formula; space group; case; lab value; functional; remark; result
WAs; No. 109; -; -; GGA-PBEsol; -; V/N 16.0 Å³/atom
GeSe; -; 2D slab, strained +3% along both in-plane axes; -; LDA; -; theoretical minimum vertical band gap 1.087 eV
TiNbN2; Pmm2; -; -; PET-MAD-S 1.6 (machine-learned potential); -; compression modulus 258 GPa
Al2AsSb; No. 160; -; -; PET-MAD-S 1.6 (machine-learned potential); -; "G_Hill 32.96 GPa; E_VRH 83.14 GPa; second-order elastic constant C11 105.4 GPa; second-order elastic constant C12 36.33 GPa; second-order elastic constant C13 29.87 GPa; second-order elastic constant C33 119.9 GPa"
Mo4SSe7; No. 6; -; -; r2SCAN+D3(BJ); -; "d_min(Mo–first shell) 2.404 Å; distance from Mo to its farthest first-shell neighbor 2.535 Å"
Nb2WCrN4; No. 42; -; -; GGA-PBEsol; -; "average DOS within approximately ±0.4 eV of the Fermi level 0.336 states/eV per atom; near-EF spin polarization 25.53 %; maximum local spin moment 1.342 μB"
SnPtS2Se2; No. 10; -; -; optB88-vdW; -; hole conductivity effective mass (directional harmonic mean) 0.307 m_0
Ga4TeSe3; No. 156; +2.4% strain applied along the [11-20] axis; -; GW (G0W0 from PBEsol); doubtful: the step to a band edge, which was taken from another method's bands, may not hold here; theoretical Eg 0.90 eV
LiBiZr2O6; No. 123; -; -; HSE06; -; theoretical Eg 3.06 eV
HfZrTi2O8; Pmmm; -; -; r²SCAN; -; theoretical minimum vertical band gap 2.298 eV
CaPbZrHfO6; No. 82; -; -; HSE06@PBE; -; theoretical minimum vertical band gap 4.837 eV
4H-SnS2; P63mc; -1.6% biaxial strain in the (0001) plane; unstrained SnS2 (P-3m1): electronic permittivity = 5.7 (along c, infrared reflectivity); r2SCAN+D3(BJ); -; ε∞ (isotropic average) 7.065